1. LaK3F6 (space group C2/m): SevenNet-l3i5 (machine-learned potential) shear modulus (Hill average) 11.64 GPa, Young's modulus (Hill average) 30.46 GPa, Poisson's ratio (Hill average) 0.308, longitudinal speed of sound in a polycrystal 3.826 km/s, transverse speed of sound in a polycrystal 2.015 km/s, elastic Debye temperature 241.5 K
2. ZnCo2RhSc4 (space group R-3m): PBEsol+DMFT largest lasting moment of a d shell in the paramagnet 0.306 μB, largest instantaneous moment of a d shell 1.467 μB
3. MgCd2HgS4 (space group P3m1), neutral Mg vacancy, 32-atom cell: rSCAN (remark: doubtful: the moment doesn't fit the electron count, so bands are partly filled on this k-mesh) net spin moment of the cell 1.645 μB, largest spin moment on one atom 0.301 μB
4. BiInAg (space group F-43m): r2SCAN+SOC (remark: doubtful) density of states within about 0.2 eV of the Fermi level 0.509 states/eV per atom, mean Fermi velocity 8.154 10⁵ m/s